WBr5* → WBr4* + Br* on Si-terminated tetragonal WSi2(112) with 5.6 Br/nm² preadsorbed (1.24 nm² cell) was studied in rev-vdW-DF2 (remark: the layer has a lower arrangement that the search missed; the surface itself rearranges; the layer rearranges into a lower form than its reference), where its W-Br separation at the saddle point for the dissociating bond equals 3.02 Å, its TS imaginary mode frequency with a frozen slab (absolute value) equals 47 1/cm, its net atomic Bader charges summed over the adsorbate in the transition state equals -1.31 e and its ZPE difference between transition state and initial state equals 0.00 eV.